Calculated properties

Within r2SCAN + transition-state theory, H interstitial in low-density amorphous InGaZnO4 (5.53 g/cm³) (sample-averaged) (remark: a learned potential made the glass; the activation energy is too high, to judge by measurements) is found to have a log10 D (cm²/s) at 100 °C, q = +1 of -18.8, a log10 D (cm²/s) at 200 °C, q = +1 of -15.2, a log10 D (cm²/s) at 300 °C, q = +1 of -12.9 and a log10 D (cm²/s) at 400 °C, q = +1 of -11.2.

the gas-phase reaction WOCl4 + HF → WOFCl3 + HCl was studied in transition-state theory on ωB97M-V//PBE0-D3(BJ) (remark: not checked against measurements; the barrier from the reactants' complex may be much higher), where its log10 of the rate per molecule in s⁻¹ at a co-reactant partial pressure of 100 Pa and 200 °C equals 0.2, its log10 of the rate per molecule in s⁻¹ at a co-reactant partial pressure of 100 Pa and 300 °C equals 0.6 and its log10 of the rate per molecule in s⁻¹ at a co-reactant partial pressure of 100 Pa and 400 °C equals 1.0.

the gas-phase reaction ZrCl3(NC4H8) → ZrCl3 + NC4H8 (NC4H8: pyrrolidino) was studied in PBE0-D3(BJ) (remark: not checked against measurements), where its ΔH_diss(298 K) of the bond equals 359.6 kJ/mol and its ΔS of reaction at T = 298 K and p = 1 bar equals 168 J/(mol K).

a neutral Cr atom interacting with a neutral As atom in vacuum (lowest of the calculated electronic states) was studied in scalar-relativistic r2SCAN, where its ε_HOMO(R = 0.6 Å) equals -4.40 eV, its ε_HOMO(R = 0.7 Å) equals -4.14 eV, its ε_HOMO(R = 0.8 Å) equals -3.80 eV, its ε_HOMO(R = 0.9 Å) equals -3.70 eV, its ε_HOMO(R = 1 Å) equals -3.79 eV and its ε_HOMO(R = 1.1 Å) equals -3.64 eV.

The recoil ejection of SiCl from the surface of (100) face of silicon, 2×1 reconstructed and covered with one hydrogen per dimer atom, after 3.4 hydrogen atoms per square nanometer are swapped for chlorine (SiCl group with 3 Si–Si bonds to the solid and its Si at 1.96 Å below the outermost atom, launched as a whole along the outward normal, 1.18 nm² surface cell, T = 0 K) was studied in r²SCAN (remark: Bader's method divides the host's own bonds unreliably), where its initial Bader charge of the Si recoil atom equals 0.63 e and its mean Bader charge ⟨q_Si⟩ of its bonding partners before the recoil equals 0.25 e.

Ga-substituted wurtzite Al0.67Sc0.33N (50% cation-site substitution) (stress-free, Ga24Sc16Al8N48 SQS supercell, one configuration) was studied in r2SCAN+rVV10 (remark: this method missed its lab check), where its thickness-extensional coupling factor squared, k_t² equals 11.8 %.

Within HSE06-D3(BJ)//r2SCAN+rVV10, the reaction O-H* + MoCl5 → O-MoCl4* + HCl on methylated amorphous SiO2 (a model of SiOCH), with 2.8 Si-CH3 and 1.4 OH per nm² (1.45 nm² cell) (remark: not checked against measurements; one patch of a glass that a learned potential made; the slab may have a lower form) is found to have a ΔE_rxn (separated reactants → adsorbed products) of -0.86 eV, a reaction energy to the fully separated products, referenced to the separated reactants of -0.54 eV and a product desorption energy of 0.33 eV.

Within RPBE on rescaled rev-vdW-DF2 geometries, Zn substituting for one Ni atom at a depth of 2.1 Å in Al/Ni-terminated NiAl(110) (remark: the same calculation in rev-vdW-DF2 missed its lab check on pure metals) is found to have a substitution energy ΔE_sub (Zn source: solid Zn, Ni sink: bulk ferromagnetic Ni) of 1.27 eV and an impurity segregation energy, E(this site) − E(same site type 4.2 Å deep) of -0.22 eV.